crystal  symmetry  case  theory  remark  result
CoNiPtSi3  Pmm2  +1% biaxial strain in the (100) plane, other dimensions held  DFT (r2SCAN)  -  average DOS within approximately ±0.2 eV of the Fermi level 0.527 states/eV per atom; strain energy Es 3.029 meV atom⁻¹; average in-plane stress (σxx + σyy)/2 (tensile > 0) 3.667 GPa
AsCu3S4  I-42m  at 1.5 GPa  DFT (LDA)  -  average DOS within approximately ±0.2 eV of the Fermi level 0.108 states/eV per atom
Sc2GaSb  Cmcm  -3.6% uniaxial strain along [001]  DFT (r2SCAN)  -  average DOS within approximately ±0.2 eV of the Fermi level 0.457 states/eV per atom; strain energy Es 8.987 meV atom⁻¹; uniaxial stress σ (positive in tension) -3.167 GPa
CoIr5Ta2  Amm2  -0.5% biaxial strain in the (001) plane  DFT (r2SCAN)  -  average DOS within approximately ±0.2 eV of the Fermi level 0.439 states/eV per atom; strain energy Es 1.579 meV atom⁻¹; average in-plane stress (σxx + σyy)/2 (tensile > 0) -3.426 GPa
LiO2Sm  R-3m  -  DFT (PBEsol)  -  average DOS within approximately ±0.2 eV of the Fermi level 1.573 states/eV per atom; average Fermi velocity 0.527 10⁵ m/s; spin polarisation near the Fermi level 100 %; maximum local spin moment 5.014 μB
AlMo4N2Ru  P-6m2  -1% uniaxial strain along [11-20]  DFT (r2SCAN)  -  average DOS within approximately ±0.2 eV of the Fermi level 0.607 states/eV per atom; strain energy Es 0.593 meV atom⁻¹; uniaxial stress σ (positive in tension) -1.980 GPa
Re3TaTi  Fmm2  -1.2% biaxial strain in the (001) plane  DFT (PBEsol)  -  average DOS within approximately ±0.2 eV of the Fermi level 0.615 states/eV per atom; strain energy Es 6.736 meV atom⁻¹; average in-plane stress (σxx + σyy)/2 (tensile > 0) -5.955 GPa
B4C4La  P-6m2  -  N12  -  average DOS within approximately ±0.2 eV of the Fermi level 0.420 states/eV per atom
HfSn2Te6  -  sheet  DFT (LDA)  doubtful  average DOS within approximately ±0.2 eV of the Fermi level 0.385 states/eV per atom
Ca3LaS4  Cmmm  -  DFT (PBEsol)  -  average DOS within approximately ±0.2 eV of the Fermi level 0.240 states/eV per atom
Au7Ge  Fm-3m  -  rSCAN  doubtful  average DOS within approximately ±0.2 eV of the Fermi level 0.299 states/eV per atom
CoIrRu4Si2  P-4m2  -  DFT (LDA)  -  average DOS within approximately ±0.2 eV of the Fermi level 1.141 states/eV per atom; spin polarisation near the Fermi level -9.98 %; maximum local spin moment 0.721 μB
BaBiF6  R-3m  at 8 GPa  SCAN  -  average DOS within approximately ±0.2 eV of the Fermi level 0.386 states/eV per atom
La2Co  R-3m  on the lattice of La2Rh  N12  -  average DOS within approximately ±0.2 eV of the Fermi level 1.139 states/eV per atom; average Fermi velocity 3.065 10⁵ m/s
Pt4Sc5Sn  P4/mmm  -  r2SCAN+rVV10  -  average DOS within approximately ±0.2 eV of the Fermi level 0.560 states/eV per atom
BaO6ScTi2  P4/mmm  -  rSCAN  -  average DOS within approximately ±0.2 eV of the Fermi level 0.363 states/eV per atom; spin polarisation near the Fermi level 37.85 %; maximum local spin moment 0.244 μB